compound	space group	case	measured	theory	remark	calculated bandgap energy [eV]
zinc-blende BeSe	F-43m	-	band gap 4.3 eV (adamantine, 300 K)	evGW0@PBEsol	-	3.66
Y3PdCu2	P4/mmm	-	-	r2SCAN meta-GGA	-	0.00
LiMgCuSn	F-43m	-	-	revTPSS	-	0.00
TaTiW8	P-1	-	-	HSE12s+SOC	-	0.00
cubic spinel Zn2GeO4	Fd-3m	-	Zn2GeO4 (R-3): band gap 4.68 eV	MN15	-	5.73
Mg4TaNbN6	Cm	under 5 GPa	-	DD-RSH-CAM	-	3.28
ordered Sr3As0.5P1.5	Cm	-	-	HSE06 hybrid DFT	doubtful: it relaxed to a cell whose proportions differ from the given one's by over 8%	1.95
InGaB2N4	Amm2	+3.6% uniaxial strain along [010], other dimensions held	-	DD-RSH-CAM	-	3.28
LuScIn4S8	C2/m	-	-	HISS	-	0.00
Cr2FeAl	Pmmm	(001) in-plane biaxial strain of -2.4%	-	SCAN+rVV10	doubtful	0.00
Sr2MnCdO2Se2	Cm	-	-	HSE06 hybrid DFT	-	2.58
stannite-type CuMn2InSe4	I-42m	-	-	r2SCAN meta-GGA	-	1.19